DFT results

According to DFT (PBEsol), the (0001) face of Sr₃RhN₃ [P6₃/m, hexagonal] (film thickness 13.1 Å) has an E_surf of 0.71 J m⁻². At the DFT (r2SCAN) level, the (010) surface of CaAuBiSe3 [P21/m] (4.0 Å film) (remark: doubtful: it includes the strain energy of another functional's geometry) shows an E_surf of 0.30 J m⁻². According to hybrid DFT (HSE06), the (1 1 0) face of IrAl₃ [Pnma, orthorhombic] (film thickness 7.8 Å) (remark: doubtful: it includes the strain energy of another functional's geometry) has an E_surf of 1.58 J m⁻². According to r2SCAN+rVV10, the (101̄1) face of diyttrium triselenide (Y₂Se₃) [R3̄c, rhombohedral] (film thickness 8.8 Å) (remark: doubtful: it includes the strain energy of another functional's geometry) has an E_surf of 0.42 J m⁻². According to PET-MAD-S 1.6 (machine-learned potential), the (1 1 0) face of Zr₂TiCu [P4/mmm, tetragonal] (film thickness 4.3 Å) has an E_surf of 1.61 J m⁻². According to hybrid DFT (HSE06), the (1 1 0) face of Ga₂PBi [I4̄2d, tetragonal] (film thickness 4.2 Å) (remark: doubtful: it includes the strain energy of another functional's geometry) has an E_surf of 0.39 J m⁻². At the LDA (VWN) level, the (1 1 0) face of MoIr [P4/mmm, tetragonal] (film thickness 7.7 Å) (remark: doubtful: it includes the strain energy of another functional's geometry) shows an E_surf of 3.65 J m⁻². At the MACE-MPA-0 (machine-learned potential) level, the (1 0 1) face of actinium oxybromide (AcOBr) [P4/nmm, tetragonal] (film thickness 11.1 Å) shows an E_surf of 0.73 J m⁻². At the DFT (r2SCAN) level, the (0 1 0) face of Cd₄HgS₄Te [Imm2, orthorhombic] (film thickness 8.5 Å) shows an E_surf of 0.34 J m⁻². According to r2SCAN+SOC, the (101̄0) face of CaMgIn [P6̄2m, hexagonal] (film thickness 20.7 Å) (remark: doubtful: it includes the strain energy of another functional's geometry) has an E_surf of 0.90 J m⁻². At the MACE-MPA-0 (machine-learned potential) level, the (100) surface of MgNb2S4 [Pnnm] (5.7 Å film) shows an E_surf of 1.13 J m⁻². According to HSE12s, the (0 0 1) face of Sc₅S₂ [C2/c, monoclinic] (film thickness 15.5 Å) (remark: doubtful: it includes the strain energy of another functional's geometry) has an E_surf of 1.30 J m⁻².